Calculated properties

Calculations on thermal ALD of Mo on Mo(111) from MoCl4, then O2, then H2 (doses: 10 Pa for 2 s then 100 Pa for 10 s then 100 Pa for 10 s, with 5 s purges) with a mean-field microkinetic model on r2SCAN+rVV10//rev-vdW-DF2 (worse than guessing on published processes) (remark: this model missed its lab check; saturation is unsure, as dense layers rebuild the surface; etching; that may be false, as this functional puts deposition too far uphill) yield a net number of Mo atoms deposited per unit area per cycle at 400 °C of -3.7 atoms/nm².